Computed values

HISS predicts that carbon substituting for oxygen near the interface of amorphous SiO2 on amorphous InGaZnO4 (within non-crystalline SiO2, 1.2 Å from interface no. 1) (remark: one site in one model; a metastable level in HSE06; a nearby site is lower; a lower state of another sort isn't counted; includes a wider rearrangement of the stack; the same calculation in HSE06 missed its lab check) has a transition level above valence band of amorphous InGaZnO4 (+3/+2) of 1.49 eV.
DFT-r2SCAN gives C_O with added H near the a-HfO2/a-InGaZnO4 interface (within non-crystalline InGaZnO4, 3.7 Å from interface no. 2) (remark: one site in one model; one charge is only metastable; the passivant doesn't stay bonded at the defect; includes a wider rearrangement of the stack; its depth differs with its charge; the same calculation in HSE06 missed its lab check) a transition level above valence band of amorphous InGaZnO4 (+5/+3) of 2.73 eV.
DFT-r2SCAN gives a vacant Ga site holding 3 added H near the interface between amorphous Al2O3 and the amorphous InGaZnO4 beneath it (within non-crystalline InGaZnO4, 2.2 Å from interface no. 1) (remark: one site in one model; the glass itself may hold the carrier; the passivant doesn't stay bonded at the defect; the defect moves or rebonds away from this site; includes a wider rearrangement of the stack; its depth differs with its charge; the same calculation in HSE06 missed its lab check) a transition level above valence band of amorphous InGaZnO4 (+2/0) of 0.43 eV.